{"compound": "Al6C3N2", "space_group": "R-3m", "system": "+0.5% uniaxial strain along [1-100]", "method": "DFT (r2SCAN)", "ΔE vs. the undeformed cell [meV/atom]": 0.177, "uniaxial tensile stress (negative in compression) [GPa]": 1.278}
{"compound": "pyrite-type SnO2", "space_group": "Pa-3", "system": "shear strain of +3.38% between the [110] and [001] directions", "method": "DFT (PBEsol)", "ΔE vs. the undeformed cell [meV/atom]": 4.364, "shear stress σs [GPa]": 3.690}
{"compound": "MnFe5CoGe", "space_group": "P2/m", "system": "+3% biaxial strain in the (100) plane, other dimensions held", "method": "SevenNet-0 (machine-learned potential)", "ΔE vs. the undeformed cell [meV/atom]": 23.67, "half-trace of the in-plane stress tensor (compression negative) [GPa]": 10.09}
{"compound": "cubic Au3Cu", "space_group": "Pm-3m", "system": "biaxially strained by -2% in the (110) plane", "method": "DFT (r2SCAN)", "ΔE vs. the undeformed cell [meV/atom]": 6.421, "half-trace of the in-plane stress tensor (compression negative) [GPa]": -2.771}
{"compound": "rock-salt NbC", "space_group": "Fm-3m", "system": "shear strain of +3.38% between the [110] and [001] directions", "method": "MEAM (force field)", "ΔE vs. the undeformed cell [meV/atom]": 7.278, "shear stress σs [GPa]": 5.787}
{"compound": "monoclinic Cu2HgSnSSe3", "space_group": "Cm", "system": "ε_[001] = -1%, uniaxial", "method": "DFT (r2SCAN)", "ΔE vs. the undeformed cell [meV/atom]": 0.485, "uniaxial tensile stress (negative in compression) [GPa]": -0.601}
{"compound": "triclinic C6Al2Cl10N2S4", "space_group": "P-1", "system": "ε_[001] = +2%, uniaxial", "method": "rVV10", "ΔE vs. the undeformed cell [meV/atom]": 0.208, "uniaxial tensile stress (negative in compression) [GPa]": 0.158}
{"compound": "rhombohedral Cd3HgS2Se2", "space_group": "R3m", "system": "+1.6% biaxial (11-20) strain at constant perpendicular cell length", "method": "Stillinger-Weber (force field)", "ΔE vs. the undeformed cell [meV/atom]": 5.685, "half-trace of the in-plane stress tensor (compression negative) [GPa]": 2.112}
{"compound": "Sc4Pt3Zn", "space_group": "P4/mmm", "system": "+1.6% biaxial strain in the (001) plane", "method": "SG4", "remark": "doubtful", "ΔE vs. the undeformed cell [meV/atom]": 5.005}
{"compound": "hexagonal PuGa2", "space_group": "P6/mmm", "system": "biaxially strained by +1.5% in the (11-20) plane", "method": "SevenNet-l3i5 (machine-learned potential)", "ΔE vs. the undeformed cell [meV/atom]": 4.693, "half-trace of the in-plane stress tensor (compression negative) [GPa]": 2.356}
{"compound": "tetragonal Ti4RuFe3", "space_group": "I4/mmm", "system": "biaxially strained by -1.5% in the (001) plane", "method": "SevenNet-l3i5 (machine-learned potential)", "ΔE vs. the undeformed cell [meV/atom]": 6.038, "half-trace of the in-plane stress tensor (compression negative) [GPa]": -4.919}
{"compound": "87R-SiC", "space_group": "R3m", "system": "+1.6% biaxial strain in the (0001) plane", "method": "PET-OMAD-S+D3(BJ) (machine-learned potential)", "ΔE vs. the undeformed cell [meV/atom]": 9.285, "half-trace of the in-plane stress tensor (compression negative) [GPa]": 8.837}